Simulation summary

At the SevenNet-0+D3(BJ) (machine-learned potential) level, Hf2ZrS6 in P-3m1 (uniaxial strain ∥ [1-100]: +1.5%) shows an average volume per atom of 22 Å³ per atom.

At the PBEsol level, InGa5N6 in Cm shows an average volume per atom of 12 Å³ per atom.